Crystal & Case & Theory & Shortest adsorbate–surface Zr–Ni distance [Å] \\
\hline
Zr(NMe2)4 adsorbed on bare NiAl(110) & molecularly adsorbed at 1.08 per nm² & rev-vdW-DF2 & 2.70 \\